the reaction SiHF2* → SiHF* + F* on Mo(321) by harmonic transition-state theory on RPBE//rev-vdW-DF2 -> log10 of the forward rate constant in s⁻¹ at 200 °C 10.4, log10 of the forward rate constant in s⁻¹ at 300 °C 10.9, log10 of the forward rate constant in s⁻¹ at 400 °C 11.2, log10 of the reverse reaction rate per site in s⁻¹ at unit coverages and 300 °C 3.8
InGaZnO4 (amorphous, bare surface), Si atom (bonded to 2 H and 2 Cl) of intact adsorbed SiH2Cl2, surface coverage 0.86 nm⁻² by PBEsol ΔSCF on r2SCAN+rVV10 geometries (remark: not checked against measurements; one small patch, and a learned potential made the glass; at best metastable, as a reacted form is lower) -> binding-energy shift ΔEB of the Si 2p3/2 level from that of Si bound to 2 H and 2 Cl in gaseous SiH2Cl2 -0.05 eV
one Mo atom on free-standing monolayer h-BN with a four-atom hole (one N and its three neighbours) whose 6 rim atoms are replaced by O, where it lands, in a periodic sheet of 68 atoms by r2SCAN+rVV10 -> E_HOMO − E_vac (atom side) -3.62 eV, absolute LUMO level on the vacuum scale, atom side -1.38 eV
OH-terminated amorphous SiO2 (4.1 OH nm⁻²), RuO4 adsorbed on a full inhibitor layer of trimethoxy(propyl)silane (bound by Si(nPr)(OMe)3 + H* → SiC5H13O2* + CH4O; 2.8 per nm²), supercell area of 1.45 nm² by HSE06-D3(BJ)//r2SCAN+rVV10 (remark: not checked against measurements; one patch of a glass that a learned potential made; the slab has a lower form) -> non-dissociative adsorption energy (negative if bound) -0.38 eV
NiSi2 (Fm-3m), free-standing 3.05 nm thick (110) film, 16 atomic layers by PBEsol on rescaled r2SCAN geometries -> N(EF) 0.264 states/(eV atom)
amorphous Si3N4 surface with 4.3 NH2 and 4.3 NH groups per nm², Zr atom (bonded to 4 N, and to N of the surface) of intact adsorbed Zr(NMe2)4, surface coverage 0.86 nm⁻² by r2SCAN on r2SCAN+rVV10 geometries (remark: one small patch, and a learned potential made the glass; the surface is metastable, as it has a lower form; partly dissociated, with a bond stretched by over 18%; a bond of the surface opens) -> net Bader charge of the zirconium atom in the ground state 2.35 e, atoms-in-molecules (AIM) charge on Zr with the core vacancy present and its charge counted 2.25 e, extra electrons in the adsorbate's Bader volumes with the core hole relative to the ground state (overestimate of charge transfer) 0.18
bare (0001) face of ruthenium, HfI4 adsorbed on a full inhibitor layer of butanal (bound by butanal → C4H7O* + ½ H2; 3.8 per nm²), less one molecule per cell,, supercell area of 1.57 nm² by transition-state theory on optB88-vdW//r2SCAN+rVV10 (remark: not checked against measurements; with estimated vibrations) -> Arrhenius activation energy for molecular desorption (250 °C) 2.23 eV, log10 of the molecular desorption rate constant in s⁻¹ at 150 °C -8.1, log10 of the molecular desorption rate constant in s⁻¹ at 250 °C -3.0, log10 of the molecular desorption rate constant in s⁻¹ at 350 °C 0.5
a free-standing (110) film of 8 cation layers cut from zinc blende (F-43m) GaN, indexed on a 4.5 × 4.5 × 4.5 Å cell, bare by LDA on r2SCAN+rVV10 geometries (remark: not checked against measurements) -> specific surface energy (mean of both faces) 2.1 J/m2, energy difference ΔE relative to the bulk P63mc wurtzite polymorph 485.6 meV per cation, energy of the crystal that it was cut from relative to the bulk wurtzite (P63mc) phase 11.4 meV per cation, size of the vacuum-level shift from one face to the other 0.00 eV